Relaxed structures from a DFT study of interstitial H in amorphous Al-Sn-Zn oxide (Al:Sn:Zn = 1:2:4)

They can include metastable forms and reference structures, such as a clean host or a free molecule. Learned potentials proposed many of the starting structures, and made any amorphous part.

A periodic cell (Al10HO95Sn20Zn40, charge -1), relaxed in r2SCAN:
166
Lattice="12.6538 0 0 0 12.6538 0 0 0 12.6538" pbc="T T T"
Sn 9.226 4.618 0.056
Zn 0.048 12.235 0.109
Sn 3.672 6.151 0.213
O 9.34 6.74 0.168
Sn 3.479 12.133 0.223
Al 12.409 9.291 0.427
O 8.178 11.901 0.466
O 3.325 1.415 0.717
O 1.394 3.497 0.949
Zn 11.665 6.375 0.905
O 6.69 8.889 0.941
Zn 6.289 1.192 1.072
O 10.97 4.574 1.101
O 5.315 12.204 1.135
O 3.732 8.03 1.155
Sn 9.467 0.646 1.262
O 5.449 2.933 1.354
Sn 12.177 2.881 1.379
O 5.34 5.931 1.375
O 2.749 10.713 1.386
Zn 6.676 10.853 1.424
O 2.13 5.95 1.456
O 9.435 9.663 1.518
O 12.509 10.735 1.474
O 0.122 0.897 1.597
Sn 8.547 7.912 1.626
O 12.282 8.006 1.594
Al 6.212 4.442 1.823
O 8.042 4.461 1.787
O 10.479 2.139 2.217
Sn 5.36 7.905 2.302
O 7.877 1.284 2.427
Zn 3.698 2.285 2.43
Al 1.629 4.558 2.508
O 10.253 12.112 2.707
Zn 8.987 3.077 2.89
O 9.714 6.92 2.944
Zn 2.308 7.26 2.909
O 7.149 7.381 2.991
Sn 12.31 12.173 3.013
O 0.185 3.617 3.139
O 5.029 9.765 3.107
O 3.136 3.95 3.231
Zn 12.489 9.074 3.192
Sn 3.079 10.541 3.317
Zn 9.396 10.51 3.361
O 7.297 11.133 3.385
O 6.11 4.662 3.589
Zn 7.969 5.649 3.603
O 1.713 11.988 3.614
O 1.835 8.999 3.719
O 4.148 7.207 3.837
O 1.254 5.825 3.86
Zn 4.352 5.302 4.147
Sn 7.623 0.312 4.268
O 3.334 1.521 4.309
O 11.885 10.649 4.338
O 6.206 1.658 4.59
O 8.567 3.853 4.566
O 12.099 7.823 4.616
Al 5.913 10.467 4.606
O 12.458 0.68 4.67
Zn 12.465 2.678 4.673
O 9.254 9.327 4.837
Sn 10.075 7.479 4.861
O 4.146 11.219 4.912
Zn 6.599 3.476 5.035
Al 0.022 6.165 5.025
O 11.001 5.57 5.13
Zn 2.803 3.295 5.197
O 9.265 0.472 5.284
Sn 1.838 0.581 5.301
O 8.318 6.449 5.361
Zn 4.814 0.643 5.453
Zn 1.262 8.529 5.63
O 6.186 8.962 5.551
O 6.489 11.903 5.623
Zn 4.297 7.936 5.735
O 11.073 2.912 5.877
O 3.717 4.739 5.877
O 1.278 2.41 6.094
Sn 9.697 4.38 6.136
Al 7.022 7.421 6.061
Sn 12.111 11.198 6.281
Al 10.156 1.479 6.369
O 5.531 6.604 6.439
O 1.382 11.704 6.456
O 0.637 6.593 6.63
O 2.929 8.947 6.586
Zn 9.102 9.611 6.816
O 3.519 0.594 6.915
O 6.356 3.843 6.858
O 10.204 7.801 6.874
Zn 3.339 10.992 6.865
O 0.167 9.441 6.977
O 9.045 2.602 7.203
O 11.448 0.565 7.27
O 10.47 10.897 7.388
Sn 4.844 4.988 7.534
Zn 6.622 11.995 7.541
O 7.762 7.877 7.586
Zn 11.92 7.81 7.734
O 5.053 10.737 7.826
Zn 0.079 2.159 7.859
O 9.588 5.295 7.856
O 7.804 10.513 7.941
Zn 7.217 2.579 7.977
Zn 6.307 9.149 7.974
Zn 1.565 6.105 8.217
Al 9.227 7.024 8.332
Zn 1.771 9.175 8.255
O 3.875 3.357 8.432
O 3.442 6.141 8.504
O 6.657 0.896 8.658
Sn 3.217 1.531 8.794
O 1.318 1.016 8.851
O 11.819 3.504 8.897
Zn 9.823 3.441 9.026
Sn 10.68 12.159 8.99
O 2.589 10.689 9.057
O 0.681 7.917 9.206
O 5.798 5.485 9.312
O 10.496 7.968 9.375
O 10.123 1.299 9.591
O 7.872 3.527 9.554
O 12.265 11.164 9.679
O 5.392 8.81 9.758
Zn 7.864 10.414 9.832
Sn 4.487 10.668 9.782
O 4.252 0.163 9.869
O 1.302 5.055 9.877
O 8.368 6.531 9.867
Zn 4.575 6.973 9.912
Zn 1.352 11.984 9.899
Zn 3.099 4.322 10.059
Al 7.326 5.16 10.094
Zn 11.922 9.245 10.1
Al 5.985 0.448 10.208
O 9.481 11.3 10.322
O 6.313 11.404 10.46
O 2.97 2.399 10.718
Sn 12.229 4.375 10.679
O 10.214 4.29 10.957
Zn 1.139 7.143 10.999
Zn 9.526 7.612 11.034
Zn 7.627 2.661 11.262
O 3.095 7.263 11.29
Zn 10.628 1.657 11.351
O 8.264 9.204 11.375
O 6.095 1.556 11.582
H 5.759 6.979 11.62
Zn 6.505 8.382 11.57
O 12.317 6.108 11.726
O 3.91 10.568 11.688
O 4.062 4.592 11.75
O 7.409 4.628 11.835
O 1.675 12.537 11.806
O 12.297 2.594 11.867
O 1.003 9.024 11.904
O 11.058 9.404 11.928
Zn 4.464 2.73 12.12
Zn 1.731 2.072 12.178
Sn 9.525 10.653 12.249
O 9.086 2.256 12.538
Zn 2.829 9.14 12.466
O 10.745 12.495 12.472

A periodic cell (Al10HO95Sn20Zn40, charge -1), relaxed in HSE06:
166
Lattice="12.6538 0 0 0 12.6538 0 0 0 12.6538" pbc="T T T"
Sn 9.227 4.63 0.054
Zn 0.05 12.233 0.136
Sn 3.677 6.144 0.219
O 9.31 6.743 0.164
Sn 3.481 12.133 0.233
Al 12.414 9.29 0.439
O 8.202 11.895 0.473
O 3.336 1.407 0.712
Zn 11.687 6.366 0.897
O 6.683 8.892 0.945
O 1.387 3.482 0.967
Zn 6.289 1.199 1.064
O 10.962 4.573 1.093
O 5.321 12.207 1.114
O 3.739 8.021 1.155
Sn 9.478 0.641 1.268
O 5.449 2.937 1.354
Sn 12.171 2.884 1.383
O 5.335 5.927 1.373
O 2.775 10.721 1.403
Zn 6.683 10.861 1.421
O 2.144 5.936 1.459
O 9.417 9.655 1.514
O 12.522 10.727 1.497
O 0.111 0.9 1.612
Sn 8.542 7.909 1.623
O 12.271 8.007 1.598
Al 6.212 4.444 1.822
O 8.04 4.458 1.774
O 10.475 2.144 2.2
Sn 5.358 7.908 2.298
O 7.886 1.267 2.43
Zn 3.686 2.292 2.426
Al 1.619 4.556 2.513
O 10.267 12.111 2.706
Zn 8.973 3.074 2.88
Zn 2.319 7.248 2.914
O 9.693 6.933 2.952
O 7.14 7.373 2.958
Sn 12.314 12.174 3.023
O 0.162 3.637 3.133
O 5.018 9.754 3.116
O 3.118 3.946 3.244
Zn 12.496 9.077 3.197
Sn 3.075 10.534 3.327
Zn 9.386 10.511 3.353
O 7.291 11.14 3.389
O 6.115 4.656 3.585
Zn 7.965 5.656 3.604
O 1.712 11.973 3.627
O 1.842 8.995 3.723
O 4.159 7.201 3.831
O 1.24 5.833 3.856
Zn 4.355 5.294 4.141
Sn 7.611 0.31 4.267
O 3.318 1.512 4.307
O 11.892 10.667 4.355
O 6.208 1.652 4.585
O 8.576 3.864 4.566
O 12.077 7.827 4.613
Al 5.909 10.465 4.604
O 12.476 0.693 4.651
Zn 12.47 2.678 4.668
O 9.265 9.331 4.839
Sn 10.061 7.483 4.863
O 4.143 11.212 4.904
Zn 6.609 3.471 5.036
Al 0.008 6.178 5.018
O 10.993 5.578 5.133
Zn 2.803 3.293 5.208
O 9.243 0.489 5.28
Sn 1.831 0.581 5.3
Zn 4.8 0.635 5.432
O 8.305 6.471 5.355
O 6.184 8.962 5.547
Zn 1.266 8.519 5.637
O 6.477 11.904 5.615
Zn 4.308 7.944 5.728
O 11.069 2.907 5.867
O 3.742 4.729 5.877
O 1.278 2.404 6.087
Sn 9.711 4.37 6.125
Al 7.018 7.427 6.072
Sn 12.113 11.191 6.287
Al 10.155 1.477 6.362
O 5.53 6.617 6.471
O 1.366 11.719 6.456
O 0.641 6.598 6.618
O 2.931 8.949 6.586
Zn 9.103 9.61 6.823
O 3.506 0.597 6.907
O 6.34 3.828 6.859
O 10.204 7.797 6.87
Zn 3.343 10.996 6.865
O 0.168 9.444 6.973
O 9.057 2.607 7.197
O 11.442 0.552 7.252
O 10.481 10.9 7.391
Sn 4.848 4.982 7.537
Zn 6.62 11.983 7.538
O 7.769 7.886 7.585
Zn 11.922 7.81 7.726
O 9.591 5.294 7.829
O 5.052 10.734 7.838
Zn 0.067 2.145 7.869
Zn 7.23 2.583 7.978
Zn 6.315 9.15 7.998
O 7.805 10.512 7.958
Zn 1.565 6.104 8.219
Al 9.232 7.019 8.317
Zn 1.766 9.188 8.253
O 3.869 3.346 8.42
O 3.445 6.112 8.519
O 6.662 0.894 8.65
Sn 3.212 1.534 8.783
O 1.325 1.019 8.854
O 11.819 3.505 8.91
Zn 9.828 3.465 9.018
Sn 10.695 12.148 8.988
O 2.597 10.689 9.065
O 0.685 7.918 9.204
O 5.802 5.469 9.31
O 10.494 7.962 9.373
O 10.17 1.277 9.586
O 7.883 3.525 9.554
O 12.273 11.159 9.663
O 4.25 0.174 9.84
O 8.37 6.517 9.843
O 5.383 8.827 9.774
Sn 4.485 10.682 9.782
O 1.285 5.043 9.872
Zn 4.586 6.966 9.92
Zn 7.866 10.462 9.851
Zn 1.357 11.988 9.909
Zn 3.092 4.321 10.05
Al 7.331 5.153 10.087
Zn 11.912 9.242 10.107
Al 5.973 0.464 10.191
O 9.506 11.3 10.331
O 6.296 11.424 10.461
O 2.966 2.397 10.709
Sn 12.227 4.367 10.685
O 10.219 4.293 10.969
Zn 1.143 7.14 10.997
Zn 9.486 7.617 11.017
Zn 7.638 2.663 11.265
O 3.102 7.252 11.305
Zn 10.626 1.653 11.356
O 8.265 9.222 11.382
O 6.093 1.568 11.562
H 5.77 6.968 11.62
Zn 6.489 8.408 11.582
O 12.334 6.085 11.728
O 3.895 10.59 11.68
O 4.046 4.595 11.754
O 7.426 4.627 11.825
O 1.678 12.533 11.825
O 12.296 2.608 11.876
O 1.007 9.011 11.925
O 11.071 9.428 11.941
Zn 4.464 2.733 12.107
Zn 1.736 2.069 12.179
Sn 9.534 10.654 12.254
O 9.088 2.239 12.539
Zn 2.841 9.137 12.461
O 10.747 12.49 12.486

A periodic cell (Al10HO95Sn20Zn40, charge -1), relaxed in r2SCAN:
166
Lattice="12.6538 0 0 0 12.6538 0 0 0 12.6538" pbc="T T T"
Sn 9.326 4.539 0.019
O 9.781 6.591 0.035
Zn 0.047 12.2 0.104
Sn 3.489 12.15 0.219
Sn 3.665 6.147 0.294
Al 12.454 9.264 0.406
O 8.189 11.878 0.496
O 3.324 1.421 0.729
H 6.948 8.659 0.737
O 6.145 9.234 0.72
Zn 11.786 6.309 0.752
O 1.436 3.461 0.947
Zn 6.336 1.231 1.094
O 11.078 4.493 1.067
O 5.291 12.286 1.176
Sn 9.483 0.63 1.273
O 5.478 2.965 1.34
O 3.702 7.979 1.307
Sn 12.229 2.824 1.378
O 2.074 5.922 1.444
O 5.435 6.018 1.373
O 2.797 10.727 1.399
Sn 8.713 7.706 1.476
O 9.556 9.592 1.453
O 12.539 10.703 1.474
Zn 6.65 10.987 1.545
O 0.125 0.843 1.601
O 12.263 7.962 1.553
Al 6.256 4.469 1.804
O 8.088 4.465 1.761
O 10.505 2.111 2.221
O 7.893 1.265 2.435
Zn 3.723 2.285 2.436
Al 1.649 4.512 2.511
Sn 5.31 7.849 2.553
O 10.23 12.072 2.715
Zn 9.02 3.081 2.873
Zn 2.234 7.242 2.918
O 9.678 6.794 2.982
Sn 12.283 12.127 3.015
O 0.27 3.489 3.15
Zn 12.434 9.043 3.14
O 3.188 3.965 3.219
O 4.985 9.761 3.211
Zn 9.36 10.403 3.252
Sn 3.058 10.553 3.338
O 7.267 11.122 3.444
O 6.113 4.653 3.568
Zn 7.949 5.689 3.572
O 1.688 11.995 3.612
O 6.859 7.439 3.739
O 1.787 9.027 3.681
O 1.235 5.763 3.843
O 3.97 7.17 3.946
Sn 7.621 0.306 4.296
O 3.321 1.523 4.306
Zn 4.395 5.301 4.263
O 11.87 10.604 4.33
O 6.18 1.642 4.542
O 8.544 3.77 4.551
O 12.121 7.798 4.603
O 12.404 0.593 4.722
Zn 12.398 2.626 4.675
Al 5.833 10.5 4.71
O 9.227 9.239 4.77
Sn 10.104 7.412 4.856
O 4.096 11.298 4.937
Zn 6.613 3.455 5.014
Al 0.047 6.139 5.022
Zn 2.767 3.287 5.141
O 11.049 5.535 5.137
O 9.252 0.464 5.322
Sn 1.837 0.576 5.292
O 8.431 6.282 5.408
Zn 4.82 0.684 5.497
Zn 1.217 8.647 5.562
Al 6.968 7.424 5.683
O 6.008 9.045 5.724
O 6.486 11.927 5.694
O 11.014 2.932 5.848
O 3.605 4.714 5.937
Zn 4.196 7.834 5.918
O 1.245 2.392 6.064
Sn 9.637 4.427 6.1
O 5.559 6.472 6.215
Sn 12.071 11.279 6.248
Al 10.117 1.521 6.378
O 1.366 11.733 6.479
O 0.652 6.569 6.63
O 2.849 8.988 6.601
Zn 9.093 9.626 6.679
O 3.525 0.654 6.942
O 6.283 3.737 6.853
O 10.23 7.792 6.871
O 0.105 9.486 6.929
Zn 3.313 10.998 6.862
O 9.013 2.636 7.215
O 11.422 0.622 7.286
O 7.688 7.806 7.346
O 10.414 10.959 7.341
Sn 4.86 5.002 7.5
Zn 11.968 7.775 7.626
Zn 6.703 11.917 7.631
Zn 0.117 2.16 7.808
O 5.034 10.759 7.827
O 9.626 5.304 7.858
Zn 6.279 9.11 7.856
Zn 7.203 2.519 7.991
Zn 1.701 5.902 8.039
O 7.832 10.385 7.953
O 3.522 6.424 8.205
Al 9.098 7.021 8.193
Zn 1.655 9.207 8.238
O 3.87 3.442 8.497
O 6.753 0.822 8.736
Sn 3.262 1.574 8.807
O 11.86 3.507 8.824
O 1.355 1.091 8.884
Zn 9.827 3.485 8.998
O 2.518 10.707 9.043
Sn 10.624 12.232 8.971
O 0.476 8.032 9.242
O 10.098 8.282 9.35
O 5.704 5.507 9.365
O 7.822 3.537 9.536
Zn 8.66 9.723 9.512
O 10.059 1.35 9.61
O 12.236 11.243 9.593
O 1.439 4.994 9.721
Sn 4.404 10.707 9.727
O 8.279 6.523 9.756
Zn 4.491 7.052 9.783
O 5.36 8.823 9.781
O 4.296 0.179 9.861
Zn 1.312 12.045 9.877
Zn 11.791 9.337 9.998
Al 7.274 5.148 10.078
Zn 3.173 4.29 10.189
Al 6.046 0.363 10.269
O 9.468 11.284 10.294
O 6.263 11.303 10.523
Sn 12.344 4.316 10.59
O 3.049 2.379 10.764
O 10.308 4.215 10.906
Zn 1.216 7.237 10.942
Zn 9.403 7.462 11.017
Zn 7.646 2.66 11.239
Zn 10.661 1.695 11.343
O 3.225 7.235 11.306
O 8.308 9.175 11.446
Zn 6.388 9.543 11.383
O 6.154 1.517 11.613
O 12.533 6.01 11.633
O 3.913 10.572 11.678
O 12.38 2.551 11.817
O 4.137 4.596 11.844
O 7.482 4.674 11.819
O 1.679 12.527 11.803
O 11.174 9.504 11.861
O 1.133 8.952 11.995
Zn 1.75 2.04 12.171
Zn 4.509 2.7 12.167
Sn 9.558 10.647 12.252
O 9.105 2.278 12.538
O 10.745 12.51 12.461
Zn 2.917 9.16 12.611

A periodic cell (Al10HO95Sn20Zn40, charge -1), relaxed in HSE06:
166
Lattice="12.6538 0 0 0 12.6538 0 0 0 12.6538" pbc="T T T"
Sn 9.323 4.536 0.015
O 9.759 6.586 0.033
Zn 0.043 12.202 0.129
Sn 3.485 12.151 0.227
Sn 3.673 6.141 0.299
Al 12.454 9.267 0.422
O 8.21 11.876 0.497
O 3.327 1.413 0.725
Zn 11.764 6.313 0.738
H 6.934 8.671 0.728
O 6.146 9.251 0.704
O 1.425 3.447 0.968
Zn 6.333 1.24 1.086
O 11.064 4.486 1.055
O 5.291 12.293 1.156
Sn 9.49 0.625 1.278
O 5.473 2.969 1.341
O 3.722 7.969 1.307
Sn 12.219 2.83 1.384
O 5.431 6.014 1.379
O 9.541 9.588 1.438
O 2.821 10.734 1.413
O 2.099 5.907 1.452
Sn 8.704 7.705 1.474
O 12.548 10.699 1.5
Zn 6.65 10.998 1.533
O 0.111 0.85 1.618
O 12.243 7.964 1.556
O 8.079 4.463 1.748
Al 6.253 4.467 1.808
O 10.494 2.115 2.203
O 7.898 1.248 2.436
Zn 3.701 2.287 2.433
Al 1.635 4.512 2.518
Sn 5.309 7.84 2.56
O 10.244 12.072 2.713
Zn 9.002 3.077 2.863
Zn 2.242 7.232 2.92
O 9.655 6.806 2.987
Sn 12.287 12.13 3.026
O 0.233 3.522 3.146
Zn 12.442 9.047 3.147
O 3.161 3.954 3.236
O 4.975 9.746 3.217
Zn 9.349 10.404 3.236
Sn 3.055 10.546 3.345
O 7.258 11.13 3.44
O 6.112 4.646 3.569
Zn 7.941 5.692 3.58
O 1.688 11.978 3.624
O 6.84 7.435 3.748
O 1.796 9.023 3.686
O 1.225 5.774 3.844
O 3.977 7.158 3.943
Sn 7.609 0.302 4.295
O 3.305 1.507 4.306
Zn 4.385 5.285 4.253
O 11.881 10.625 4.349
O 6.186 1.637 4.55
O 8.55 3.786 4.548
O 12.104 7.802 4.602
O 12.423 0.61 4.701
Zn 12.404 2.627 4.672
Al 5.831 10.497 4.704
O 9.241 9.24 4.762
Sn 10.093 7.412 4.856
O 4.095 11.286 4.928
Zn 6.621 3.451 5.022
Al 0.035 6.15 5.018
O 11.041 5.544 5.136
Zn 2.766 3.277 5.157
O 9.23 0.481 5.315
Sn 1.826 0.574 5.29
O 8.429 6.292 5.412
Zn 4.806 0.67 5.479
Zn 1.224 8.636 5.57
Al 6.966 7.423 5.694
O 6.01 9.049 5.723
O 6.479 11.925 5.684
O 11.007 2.934 5.834
O 3.641 4.691 5.938
Zn 4.211 7.852 5.892
O 1.244 2.385 6.061
Sn 9.644 4.425 6.089
O 5.559 6.492 6.258
Sn 12.077 11.265 6.258
Al 10.116 1.522 6.368
O 1.352 11.743 6.477
O 0.65 6.565 6.624
O 2.855 8.985 6.604
Zn 9.094 9.621 6.674
O 3.514 0.656 6.937
O 6.282 3.742 6.86
O 10.235 7.79 6.864
O 0.112 9.485 6.929
Zn 3.318 11.002 6.865
O 9.023 2.641 7.206
O 11.416 0.613 7.267
O 7.701 7.823 7.341
O 10.427 10.961 7.344
Sn 4.866 4.998 7.508
Zn 11.974 7.775 7.625
Zn 6.704 11.914 7.629
Zn 0.11 2.149 7.818
O 9.63 5.305 7.835
O 5.036 10.763 7.838
Zn 6.288 9.122 7.857
Zn 7.215 2.525 7.991
Zn 1.689 5.885 8.045
O 7.842 10.39 7.955
O 3.513 6.371 8.244
Al 9.104 7.019 8.176
Zn 1.658 9.215 8.24
O 3.877 3.426 8.494
O 6.753 0.824 8.731
Sn 3.262 1.574 8.799
O 11.862 3.506 8.836
O 1.366 1.092 8.883
Zn 9.836 3.496 8.988
O 2.532 10.709 9.047
Sn 10.643 12.227 8.964
O 0.483 8.039 9.249
O 10.11 8.277 9.346
O 5.717 5.503 9.364
O 7.838 3.537 9.534
Zn 8.699 9.729 9.5
O 10.097 1.332 9.604
O 12.249 11.246 9.573
O 1.416 4.969 9.726
O 8.287 6.518 9.734
Sn 4.407 10.717 9.73
O 4.296 0.187 9.836
Zn 4.499 7.048 9.791
O 5.35 8.835 9.786
Zn 1.324 12.048 9.886
Zn 11.799 9.342 10.008
Al 7.288 5.144 10.064
Zn 3.163 4.281 10.18
Al 6.036 0.374 10.257
O 9.502 11.282 10.294
O 6.248 11.317 10.524
Sn 12.335 4.309 10.599
O 3.044 2.373 10.758
O 10.309 4.212 10.913
Zn 1.213 7.238 10.957
Zn 9.383 7.459 11.008
Zn 7.647 2.666 11.238
Zn 10.652 1.699 11.349
O 3.23 7.226 11.323
O 8.321 9.188 11.437
Zn 6.401 9.554 11.371
O 6.149 1.526 11.596
O 12.531 5.997 11.631
O 3.892 10.598 11.67
O 12.377 2.566 11.825
O 4.12 4.599 11.846
O 7.497 4.678 11.804
O 1.676 12.524 11.822
O 11.189 9.535 11.872
O 1.135 8.942 12.026
Zn 1.748 2.037 12.173
Zn 4.504 2.703 12.159
Sn 9.563 10.651 12.249
O 9.099 2.275 12.541
O 10.741 12.511 12.472
Zn 2.929 9.161 12.614

A periodic cell (Al10HO95Sn20Zn40, charge -1), relaxed in r2SCAN:
166
Lattice="12.6538 0 0 0 12.6538 0 0 0 12.6538" pbc="T T T"
Sn 9.336 4.576 0.035
Zn 0.022 12.212 0.13
Sn 3.583 6.095 0.27
Sn 3.476 12.142 0.273
Al 12.403 9.268 0.432
O 8.141 11.973 0.481
Zn 11.829 6.323 0.643
O 3.321 1.422 0.748
O 6.279 9.143 0.812
O 1.432 3.43 1.012
Zn 6.349 1.201 1.099
Sn 8.228 7.823 1.141
O 11.078 4.517 1.155
O 3.591 7.974 1.239
O 5.278 12.27 1.217
Sn 9.476 0.65 1.314
O 5.488 2.951 1.346
O 5.348 5.984 1.301
Sn 12.212 2.83 1.428
O 9.244 9.605 1.405
O 2.747 10.717 1.429
O 2.025 5.905 1.471
O 12.508 10.693 1.505
Zn 6.641 10.934 1.518
O 0.101 0.841 1.649
O 12.272 7.947 1.564
Al 6.243 4.488 1.761
O 8.08 4.493 1.775
O 10.492 2.119 2.296
Sn 5.291 7.968 2.309
Zn 3.734 2.292 2.442
O 7.889 1.286 2.49
Al 1.629 4.509 2.556
H 10.335 6.246 2.642
O 10.215 12.039 2.723
Zn 8.985 3.118 2.893
Zn 2.27 7.242 2.92
O 9.648 6.852 2.956
O 7.099 7.614 3.009
Sn 12.267 12.111 3.047
O 0.238 3.524 3.205
O 3.173 3.957 3.244
Zn 12.458 9.032 3.156
O 4.953 9.785 3.203
Zn 9.261 10.377 3.19
Sn 3.051 10.553 3.37
O 7.25 11.139 3.442
O 6.097 4.703 3.544
Zn 7.819 5.805 3.552
O 1.702 12.009 3.633
O 1.799 9.003 3.721
O 4.093 7.207 3.85
O 1.248 5.787 3.892
Zn 4.36 5.325 4.217
Sn 7.639 0.3 4.326
O 3.373 1.507 4.331
O 11.922 10.583 4.351
O 8.53 3.907 4.558
O 12.07 7.789 4.601
O 6.244 1.666 4.662
Zn 12.451 2.555 4.694
Al 5.872 10.477 4.677
O 12.414 0.539 4.786
O 9.283 9.309 4.772
Sn 10.061 7.465 4.906
Zn 6.605 3.516 5.015
Al 0.009 6.143 5.033
O 4.11 11.262 4.983
O 10.981 5.559 5.124
Zn 2.808 3.264 5.167
Sn 1.901 0.543 5.331
O 8.289 6.511 5.327
O 9.274 0.396 5.361
Zn 4.862 0.662 5.528
Zn 1.23 8.603 5.593
O 6.132 8.979 5.617
O 6.497 11.892 5.706
O 11.012 2.882 5.802
Zn 4.255 7.91 5.765
O 3.659 4.703 5.924
Al 6.97 7.441 6.04
O 1.285 2.361 6.082
Sn 9.672 4.352 6.121
O 5.52 6.509 6.287
Sn 12.117 11.284 6.252
Al 10.143 1.471 6.393
O 1.412 11.7 6.508
O 0.593 6.58 6.647
O 2.889 8.942 6.603
Zn 9.143 9.751 6.642
O 6.353 3.796 6.873
O 10.159 7.827 6.908
O 0.124 9.473 6.938
Zn 3.362 10.953 6.893
O 3.559 0.607 6.965
O 9.024 2.59 7.211
O 11.455 0.626 7.325
O 10.482 10.97 7.382
Sn 4.867 4.983 7.528
O 7.625 7.734 7.636
Zn 6.71 11.882 7.638
Zn 11.916 7.831 7.673
Zn 0.152 2.139 7.834
O 9.6 5.297 7.825
O 7.871 10.36 7.943
O 5.077 10.662 7.882
Zn 7.191 2.498 7.998
Zn 1.658 5.879 8.026
Zn 6.325 9.094 8.132
Zn 1.683 9.187 8.238
O 3.483 6.285 8.322
Al 9.141 6.996 8.297
O 3.959 3.367 8.502
O 6.769 0.783 8.748
Sn 3.291 1.528 8.831
O 11.816 3.475 8.779
O 1.379 1.051 8.888
Zn 9.81 3.407 9.025
Sn 10.675 12.246 9.012
O 2.544 10.679 9.064
O 0.491 8.029 9.244
O 5.761 5.518 9.373
O 10.175 8.26 9.377
Zn 8.74 9.712 9.499
O 10.069 1.348 9.65
O 7.832 3.496 9.555
O 1.413 4.83 9.621
O 12.263 11.245 9.666
Zn 4.495 6.994 9.833
Sn 4.417 10.674 9.793
O 4.326 0.134 9.872
O 8.407 6.43 9.854
O 5.343 8.778 9.906
Zn 1.35 12.026 9.923
Zn 3.166 4.25 10.142
Al 7.309 5.118 10.107
Zn 11.872 9.346 10.104
Al 6.077 0.315 10.294
O 9.464 11.309 10.284
Sn 12.352 4.24 10.558
O 6.271 11.249 10.582
O 3.05 2.334 10.769
O 10.334 4.1 10.944
Zn 1.211 7.232 10.915
Zn 9.483 7.487 11.071
Zn 7.651 2.641 11.284
O 3.166 7.202 11.292
Zn 10.638 1.735 11.392
O 8.317 9.189 11.389
Zn 6.371 9.471 11.543
O 6.156 1.488 11.623
O 12.627 5.925 11.594
O 3.88 10.566 11.722
O 12.404 2.529 11.846
O 4.086 4.56 11.811
O 7.472 4.625 11.845
O 1.671 12.514 11.846
O 11.102 9.52 11.918
O 1.037 8.973 11.95
Zn 1.753 2.04 12.2
Zn 4.515 2.678 12.163
Sn 9.488 10.697 12.247
O 10.727 12.516 12.49
O 9.1 2.286 12.602
O 9.914 6.534 12.646
Zn 2.817 9.179 12.591
